| Formula | Symmetry | Case | Functional | Result |
|---|---|---|---|---|
| Li6SiS4I2 | Cc | - | r2SCAN meta-GGA | formation energy -1.33 eV/atom |
| EuTaN2 | Fd-3m | - | r2SCAN meta-GGA | shear modulus 141 GPa; Young's modulus 348 GPa |
| HSi2O3Cl | P1 | - | optB86b-vdW | formation energy -2.08 eV/atom |
| Pb2HfSe4 | Pbam | - | HSE06+D3 | net magnetic moment 0.00 μB/atom |
| Fe3V3Mo2O18 | P2_1/m | - | r2SCAN+U | formation energy -1.99 eV/atom |
| KAcSn2O6 | I-42m | gap: HSE06, wavelength: 589, thickness: 500 | r2SCAN+rVV10 with independent particles and HSE06's gap, at long wavelengths | long-wave refractive index by independent particles 1.96; long-wave birefringence by independent particles 0.011 |
| Mn2NiZnSb | P-6m2 | - | r2SCAN meta-GGA | volume 16.2 Å³/atom |
| MgAg2Zn | Fm-3m | - | r2SCAN meta-GGA | density 7.66 g/cm³; energy above competing phases 4 meV/atom; cohesive energy 2.36 eV/atom; states at Fermi level 0.25 per eV per atom |
| M-YNbO4 | - | - | DFT (PBE) | net magnetic moment 0.00 μB/atom |
| Fe3Ni | R-3m | - | r2SCAN meta-GGA | formation energy -0.05 eV/atom |
| Co2F7 | P-1 | - | r2SCAN meta-GGA | density 3.99 g/cm³; cohesive energy 3.69 eV/atom |
| LuNi2Be3 | P6/mmm | - | r2SCAN meta-GGA | net magnetic moment 0.00 μB/atom |